Relaxed structures from a DFT study of the etch step (*NH)2(*O)SiF + HF(g) + HF(g) → (*NH)(*O)SiF2 + *NH2 + HF(g) (HF breaking the Si-N back bond, with a second HF as the proton's relay) on amorphous Si2N2O with 1.7 NH2, 3.4 OH and 3.4 NH per nm²

They can include metastable forms, forms that only their symmetry keeps from distorting, and reference structures, such as a clean host or a free molecule. Many lattices were held, and may come from another functional. Learned potentials proposed many of the starting structures, and made any amorphous part.

A slab (3 F, 25 H, 38 N, 17 O and 35 Si atoms), relaxed in r2SCAN+rVV10 with the first 43 atoms held:
118
Lattice="10.922 0 0 0.0679 10.7905 0 0 0 25" pbc="T T F"
H 0.708 9.594 6
H 10.115 7.177 6.79
N 0.896 10.101 6.853
H 7.609 5.787 6.981
H 4.85 7.588 7.139
H 3.106 3.447 7.18
H 0.412 4.178 7.151
H 6.426 8.573 7.28
H 3.903 5.499 7.486
H 7.761 3.693 7.649
O 9.733 1.228 7.785
H 4.053 0.94 7.923
N 7.094 8.241 7.956
Si 10.594 10.637 7.956
N 2.712 3.195 8.079
Si 4.576 6.609 8.206
Si 7.427 6.565 8.23
Si 10.137 7.73 8.165
N 9.49 9.339 8.226
N 7.232 0.273 8.261
Si 1.631 9.395 8.302
H 3.095 9.39 8.338
N 7.762 3.069 8.437
Si 1.142 3.917 8.402
H 6.286 0.528 8.525
Si 8.35 1.501 8.583
N 0.922 7.84 8.628
Si 3.59 1.934 8.909
Si 7.85 9.495 8.861
N 6.018 6.035 9.082
N 8.939 6.819 9.06
N 0.775 10.541 9.269
N 3.588 7.161 9.469
O 0.424 2.97 9.571
N 1.164 5.246 9.554
Si 1.85 6.815 9.665
O 4.874 2.335 9.835
O 2.588 1.441 10.069
Si 8.107 3.356 10.133
N 8.503 1.684 10.305
N 9.365 4.446 10.44
Si 9.002 6.091 10.548
Si 0.161 4.258 10.594
Si 1.453 0.443 10.61
N 7.656 9.654 10.614
Si 6.16 5.465 10.727
N 6.688 3.828 10.955
Si 3.834 7.181 11.186
Si 7.774 0.532 11.254
Si 5.568 2.567 11.286
O 10.337 6.607 11.292
N 2.102 7.258 11.347
O 2.445 10.036 11.27
N 7.522 6.303 11.385
O 4.794 5.893 11.497
N 0.428 1.04 11.892
N 6.27 1.108 11.957
O 4.396 8.379 12.135
Si 1.799 8.783 12.067
N 0.129 9.109 12.091
O 4.603 3.384 12.291
N 0.416 4.02 12.325
Si 7.964 9.207 12.33
N 8.8 10.726 12.538
Si 10.417 7.638 12.558
Si 10.467 10.617 12.708
Si 0.825 2.415 12.874
Si 7.987 6.398 13.03
N 8.816 7.899 12.976
N 2.455 2.24 13.304
Si 5.938 0.178 13.438
N 6.641 9.335 13.43
Si 3.672 3.384 13.587
Si 10.743 5.071 13.709
N 0.365 6.739 13.705
N 2.313 8.683 13.713
Si 3.99 8.982 13.653
N 4.329 10.69 13.741
N 8.981 5.15 13.769
O 3.187 4.828 14.127
O 10.913 2.156 14.278
N 6.845 6.431 14.276
O 10.724 10.488 14.331
Si 3.251 1.13 14.382
O 6.642 1.051 14.658
Si 6.446 8.09 14.717
N 4.385 2.43 14.835
Si 1.367 7.693 14.772
N 4.774 8.219 14.946
Si 7.758 5.12 15.047
O 6.822 3.762 15.12
N 0.607 4.57 15.158
Si 0.343 0.891 15.27
Si 5.999 2.385 15.305
Si 2.223 5.048 15.443
H 4.238 7.49 15.414
N 2.045 0.652 15.469
H 0.331 3.679 15.547
H 10.775 9.115 15.551
N 2.349 6.7 15.782
O 0.491 8.475 15.901
O 7.339 8.48 16.021
H 2.319 10.742 16.174
H 7.773 7.726 16.449
N 8.373 5.514 16.569
H 9.356 5.755 16.614
O 10.661 0.979 16.731
F 2.766 4.211 16.677
H 2.168 6.93 16.755
H 9.782 1.321 17.031
N 6.122 2.029 17.07
H 5.61 1.186 17.325
H 7.191 1.88 17.324
H 8.082 5.028 17.415
F 8.525 1.977 17.677
H 5.809 2.787 17.677
H 8.146 3.09 18.419
F 7.647 3.862 18.796

A slab (3 F, 25 H, 38 N, 17 O and 35 Si atoms), relaxed in r2SCAN+rVV10 with the first 43 atoms held:
118
Lattice="10.922 0 0 0.0679 10.7905 0 0 0 25" pbc="T T F"
H 0.708 9.594 6
H 10.115 7.177 6.79
N 0.896 10.101 6.853
H 7.609 5.787 6.981
H 4.85 7.588 7.139
H 3.106 3.447 7.18
H 0.412 4.178 7.151
H 6.426 8.573 7.28
H 3.903 5.499 7.486
H 7.761 3.693 7.649
O 9.733 1.228 7.785
H 4.053 0.94 7.923
N 7.094 8.241 7.956
Si 10.594 10.637 7.956
N 2.712 3.195 8.079
Si 4.576 6.609 8.206
Si 7.427 6.565 8.23
Si 10.137 7.73 8.165
N 9.49 9.339 8.226
N 7.232 0.273 8.261
Si 1.631 9.395 8.302
H 3.095 9.39 8.338
N 7.762 3.069 8.437
Si 1.142 3.917 8.402
H 6.286 0.528 8.525
Si 8.35 1.501 8.583
N 0.922 7.84 8.628
Si 3.59 1.934 8.909
Si 7.85 9.495 8.861
N 6.018 6.035 9.082
N 8.939 6.819 9.06
N 0.775 10.541 9.269
N 3.588 7.161 9.469
O 0.424 2.97 9.571
N 1.164 5.246 9.554
Si 1.85 6.815 9.665
O 4.874 2.335 9.835
O 2.588 1.441 10.069
Si 8.107 3.356 10.133
N 8.503 1.684 10.305
N 9.365 4.446 10.44
Si 9.002 6.091 10.548
Si 0.161 4.258 10.594
Si 1.46 0.438 10.606
N 7.648 9.664 10.612
Si 6.163 5.467 10.73
N 6.686 3.83 10.958
Si 3.834 7.176 11.187
Si 7.757 0.545 11.259
Si 5.557 2.571 11.297
O 10.341 6.596 11.291
N 2.102 7.253 11.347
O 2.459 10.038 11.267
N 7.523 6.319 11.389
O 4.799 5.894 11.502
N 0.428 1.039 11.875
N 6.261 1.116 11.985
N 0.142 9.108 12.048
O 4.383 8.375 12.14
Si 1.814 8.783 12.063
O 4.566 3.38 12.281
N 0.426 4.009 12.322
Si 7.96 9.221 12.322
Si 10.437 7.645 12.539
N 8.799 10.737 12.532
Si 10.466 10.608 12.663
Si 0.837 2.4 12.867
Si 8.017 6.45 13.021
N 8.843 7.933 12.964
N 2.449 2.206 13.329
N 6.64 9.329 13.421
Si 5.923 0.172 13.473
Si 3.679 3.347 13.61
Si 10.75 5.073 13.682
N 8.988 5.155 13.718
N 0.362 6.74 13.699
N 2.302 8.675 13.718
Si 3.982 8.955 13.671
N 4.312 10.658 13.772
O 3.165 4.783 14.144
O 10.908 2.127 14.27
N 6.902 6.461 14.304
O 10.735 10.445 14.284
Si 3.251 1.111 14.426
O 6.619 0.979 14.728
O 6.768 3.672 14.662
Si 6.454 8.126 14.734
N 4.39 2.386 14.842
Si 7.658 4.996 14.843
Si 1.365 7.678 14.779
N 4.773 8.16 14.938
Si 0.337 0.837 15.226
N 0.566 4.56 15.154
Si 6.02 2.37 15.333
H 0.373 3.598 15.405
H 4.285 7.373 15.362
N 2.017 0.664 15.525
Si 2.204 5.018 15.456
H 10.728 9.049 15.535
N 2.329 6.67 15.777
O 0.485 8.468 15.904
O 7.357 8.611 15.989
H 2.294 10.783 16.258
N 8.304 4.938 16.526
H 9.325 5.014 16.534
H 9.557 0.635 16.635
O 10.481 0.907 16.643
F 2.671 4.149 16.691
F 5.415 5.317 16.776
H 2.273 6.93 16.755
H 7.298 8.018 16.772
N 6.402 2.447 17.002
H 8.021 4.043 16.953
H 7.856 5.747 17.145
H 5.996 5.961 17.279
H 6.407 1.57 17.508
H 5.851 3.131 17.514
F 7.042 6.688 17.769

A slab (1 F, 23 H, 38 N, 17 O and 35 Si atoms), relaxed in r2SCAN+rVV10 with the first 43 atoms held:
114
Lattice="10.922 0 0 0.0679 10.7905 0 0 0 25" pbc="T T F"
H 0.708 9.594 6
H 10.115 7.177 6.79
N 0.896 10.101 6.853
H 7.609 5.787 6.981
H 4.85 7.588 7.139
H 3.106 3.447 7.18
H 0.412 4.178 7.151
H 6.426 8.573 7.28
H 3.903 5.499 7.486
H 7.761 3.693 7.649
O 9.733 1.228 7.785
H 4.053 0.94 7.923
N 7.094 8.241 7.956
Si 10.594 10.637 7.956
N 2.712 3.195 8.079
Si 4.576 6.609 8.206
Si 7.427 6.565 8.23
Si 10.137 7.73 8.165
N 9.49 9.339 8.226
N 7.232 0.273 8.261
Si 1.631 9.395 8.302
H 3.095 9.39 8.338
N 7.762 3.069 8.437
Si 1.142 3.917 8.402
H 6.286 0.528 8.525
Si 8.35 1.501 8.583
N 0.922 7.84 8.628
Si 3.59 1.934 8.909
Si 7.85 9.495 8.861
N 6.018 6.035 9.082
N 8.939 6.819 9.06
N 0.775 10.541 9.269
N 3.588 7.161 9.469
O 0.424 2.97 9.571
N 1.164 5.246 9.554
Si 1.85 6.815 9.665
O 4.874 2.335 9.835
O 2.588 1.441 10.069
Si 8.107 3.356 10.133
N 8.503 1.684 10.305
N 9.365 4.446 10.44
Si 9.002 6.091 10.548
Si 0.161 4.258 10.594
Si 1.458 0.441 10.606
N 7.65 9.659 10.614
Si 6.163 5.466 10.73
N 6.687 3.829 10.955
Si 3.835 7.179 11.187
Si 7.762 0.54 11.256
Si 5.562 2.57 11.292
O 10.34 6.604 11.288
N 2.103 7.255 11.348
O 2.453 10.036 11.266
N 7.523 6.311 11.388
O 4.799 5.896 11.501
N 0.433 1.041 11.883
N 6.263 1.113 11.972
O 4.389 8.378 12.139
Si 1.808 8.782 12.062
N 0.136 9.107 12.066
O 4.579 3.381 12.281
N 0.421 4.017 12.323
Si 7.959 9.214 12.326
Si 10.425 7.641 12.545
N 8.799 10.731 12.534
Si 10.466 10.613 12.674
Si 0.837 2.413 12.869
Si 8.001 6.418 13.031
N 8.827 7.916 12.969
N 2.451 2.23 13.333
N 6.638 9.338 13.429
Si 5.928 0.187 13.464
Si 3.692 3.361 13.608
Si 10.741 5.072 13.698
N 8.984 5.155 13.75
N 0.363 6.739 13.699
N 2.308 8.683 13.715
Si 3.987 8.978 13.66
N 4.314 10.681 13.761
O 3.199 4.81 14.141
O 10.904 2.142 14.266
N 6.876 6.453 14.294
O 10.73 10.462 14.301
Si 3.255 1.131 14.424
O 6.636 1.015 14.696
Si 6.448 8.103 14.713
N 4.393 2.403 14.847
Si 1.368 7.685 14.766
O 6.742 3.746 14.88
N 4.774 8.201 14.945
Si 7.71 5.048 14.976
N 0.601 4.564 15.149
Si 0.34 0.866 15.228
Si 6.017 2.364 15.378
Si 2.221 5.035 15.439
H 4.249 7.452 15.392
N 2.02 0.674 15.52
H 0.338 3.656 15.505
H 10.774 9.096 15.51
N 2.342 6.689 15.778
O 0.484 8.471 15.895
O 7.348 8.535 16.012
H 2.296 10.773 16.233
H 7.715 7.793 16.507
H 9.548 0.858 16.644
N 8.265 5.227 16.573
O 10.506 0.95 16.657
F 2.738 4.209 16.692
H 9.214 5.552 16.704
H 2.167 6.92 16.752
N 6.31 2.21 17.055
H 8.049 4.486 17.227
H 6.289 1.269 17.426
H 5.81 2.827 17.681

A slab (3 F, 25 H, 38 N, 17 O and 35 Si atoms), relaxed in r2SCAN+rVV10 with the first 43 atoms held:
118
Lattice="10.922 0 0 0.0679 10.7905 0 0 0 25" pbc="T T F"
H 0.708 9.594 6
H 10.115 7.177 6.79
N 0.896 10.101 6.853
H 7.609 5.787 6.981
H 4.85 7.588 7.139
H 3.106 3.447 7.18
H 0.412 4.178 7.151
H 6.426 8.573 7.28
H 3.903 5.499 7.486
H 7.761 3.693 7.649
O 9.733 1.228 7.785
H 4.053 0.94 7.923
N 7.094 8.241 7.956
Si 10.594 10.637 7.956
N 2.712 3.195 8.079
Si 4.576 6.609 8.206
Si 7.427 6.565 8.23
Si 10.137 7.73 8.165
N 9.49 9.339 8.226
N 7.232 0.273 8.261
Si 1.631 9.395 8.302
H 3.095 9.39 8.338
N 7.762 3.069 8.437
Si 1.142 3.917 8.402
H 6.286 0.528 8.525
Si 8.35 1.501 8.583
N 0.922 7.84 8.628
Si 3.59 1.934 8.909
Si 7.85 9.495 8.861
N 6.018 6.035 9.082
N 8.939 6.819 9.06
N 0.775 10.541 9.269
N 3.588 7.161 9.469
O 0.424 2.97 9.571
N 1.164 5.246 9.554
Si 1.85 6.815 9.665
O 4.874 2.335 9.835
O 2.588 1.441 10.069
Si 8.107 3.356 10.133
N 8.503 1.684 10.305
N 9.365 4.446 10.44
Si 9.002 6.091 10.548
Si 0.161 4.258 10.594
Si 1.454 0.443 10.609
N 7.661 9.655 10.61
Si 6.165 5.47 10.732
N 6.688 3.831 10.955
Si 3.831 7.178 11.187
Si 7.772 0.537 11.258
Si 5.564 2.571 11.288
O 10.336 6.613 11.285
N 2.1 7.257 11.345
O 2.449 10.035 11.267
N 7.526 6.312 11.399
O 4.799 5.898 11.502
N 0.43 1.04 11.889
N 6.264 1.107 11.958
O 4.384 8.376 12.14
Si 1.801 8.783 12.063
N 0.132 9.109 12.085
O 4.589 3.381 12.286
N 0.421 4.017 12.321
Si 7.972 9.202 12.31
N 8.8 10.722 12.539
Si 10.433 7.634 12.554
Si 10.471 10.619 12.7
Si 0.831 2.415 12.875
Si 8.017 6.407 13.042
N 8.836 7.914 12.989
N 2.455 2.227 13.32
Si 5.921 0.168 13.43
N 6.634 9.319 13.394
Si 3.683 3.364 13.601
Si 10.741 5.06 13.711
N 0.376 6.722 13.691
N 2.299 8.676 13.714
Si 3.967 8.977 13.657
N 4.314 10.675 13.743
N 8.984 5.148 13.766
O 3.202 4.81 14.145
O 10.896 2.156 14.264
N 6.899 6.474 14.318
O 10.732 10.49 14.326
Si 3.251 1.122 14.411
O 6.638 0.987 14.669
Si 6.411 8.1 14.673
N 4.401 2.4 14.837
O 6.819 3.707 14.846
Si 1.364 7.672 14.769
N 4.756 8.191 14.939
Si 7.717 5.068 15.022
N 0.617 4.551 15.147
Si 0.332 0.91 15.271
Si 6.032 2.362 15.286
H 4.223 7.449 15.39
H 10.891 9.205 15.432
N 2.028 0.673 15.501
Si 2.224 5.03 15.45
H 0.29 3.714 15.605
N 2.344 6.687 15.783
O 0.456 8.477 15.857
H 8.111 8.902 15.955
O 7.192 8.627 16.052
H 2.251 0.075 16.29
N 8.103 5.234 16.646
O 10.559 0.961 16.697
F 2.758 4.204 16.695
H 2.177 6.925 16.757
H 9.782 1.543 16.927
H 6.327 9.631 16.913
N 6.31 2.186 17.025
H 8.542 6.083 16.97
H 8.464 4.408 17.123
H 7.503 2.329 17.212
H 6.047 1.244 17.342
F 8.688 2.544 17.304
F 5.778 10.247 17.413
H 5.819 2.873 17.593

A slab (1 F, 23 H, 38 N, 17 O and 35 Si atoms), relaxed in r2SCAN+rVV10 with the first 43 atoms held:
114
Lattice="10.922 0 0 0.0679 10.7905 0 0 0 25" pbc="T T F"
H 0.708 9.594 6
H 10.115 7.177 6.79
N 0.896 10.101 6.853
H 7.609 5.787 6.981
H 4.85 7.588 7.139
H 3.106 3.447 7.18
H 0.412 4.178 7.151
H 6.426 8.573 7.28
H 3.903 5.499 7.486
H 7.761 3.693 7.649
O 9.733 1.228 7.785
H 4.053 0.94 7.923
N 7.094 8.241 7.956
Si 10.594 10.637 7.956
N 2.712 3.195 8.079
Si 4.576 6.609 8.206
Si 7.427 6.565 8.23
Si 10.137 7.73 8.165
N 9.49 9.339 8.226
N 7.232 0.273 8.261
Si 1.631 9.395 8.302
H 3.095 9.39 8.338
N 7.762 3.069 8.437
Si 1.142 3.917 8.402
H 6.286 0.528 8.525
Si 8.35 1.501 8.583
N 0.922 7.84 8.628
Si 3.59 1.934 8.909
Si 7.85 9.495 8.861
N 6.018 6.035 9.082
N 8.939 6.819 9.06
N 0.775 10.541 9.269
N 3.588 7.161 9.469
O 0.424 2.97 9.571
N 1.164 5.246 9.554
Si 1.85 6.815 9.665
O 4.874 2.335 9.835
O 2.588 1.441 10.069
Si 8.107 3.356 10.133
N 8.503 1.684 10.305
N 9.365 4.446 10.44
Si 9.002 6.091 10.548
Si 0.161 4.258 10.594
Si 1.459 0.439 10.607
N 7.654 9.656 10.611
Si 6.165 5.468 10.732
N 6.687 3.83 10.955
Si 3.834 7.175 11.187
Si 7.762 0.538 11.256
Si 5.562 2.57 11.292
O 10.339 6.611 11.283
N 2.103 7.256 11.347
O 2.455 10.035 11.267
N 7.525 6.314 11.396
O 4.799 5.894 11.501
N 0.434 1.039 11.884
N 6.262 1.109 11.967
O 4.387 8.371 12.143
Si 1.813 8.782 12.066
N 0.142 9.109 12.082
O 4.58 3.379 12.283
N 0.428 4.018 12.318
Si 7.959 9.207 12.32
Si 10.432 7.637 12.547
N 8.798 10.727 12.533
Si 10.464 10.615 12.678
Si 0.841 2.416 12.862
Si 8.012 6.419 13.04
N 8.837 7.919 12.981
N 2.453 2.228 13.33
N 6.631 9.323 13.411
Si 5.926 0.175 13.455
Si 3.695 3.358 13.611
N 8.99 5.15 13.744
Si 10.744 5.064 13.698
N 0.374 6.727 13.691
N 2.312 8.676 13.718
Si 3.99 8.97 13.665
N 4.312 10.673 13.757
O 3.206 4.806 14.15
O 10.9 2.155 14.253
N 6.909 6.465 14.324
O 10.714 10.483 14.315
Si 3.255 1.125 14.419
O 6.634 0.998 14.689
Si 6.446 8.106 14.726
N 4.395 2.391 14.846
O 6.733 3.731 14.796
Si 1.371 7.672 14.762
Si 7.714 5.02 14.972
N 4.776 8.201 14.957
N 0.61 4.558 15.145
Si 0.337 0.895 15.229
Si 6.028 2.362 15.35
Si 2.224 5.029 15.447
H 4.252 7.455 15.41
H 10.857 9.173 15.421
N 2.015 0.675 15.514
H 0.319 3.678 15.544
N 2.338 6.685 15.785
O 0.459 8.478 15.856
H 8.178 8.34 16.128
O 7.248 8.577 16.073
H 2.286 10.778 16.233
H 9.545 0.982 16.642
N 8.236 5.034 16.574
O 10.508 1.003 16.659
F 2.736 4.206 16.704
H 2.171 6.92 16.758
H 9.066 5.53 16.861
N 6.366 2.251 17.023
H 8.052 4.222 17.148
H 6.317 1.322 17.422
H 5.893 2.9 17.639
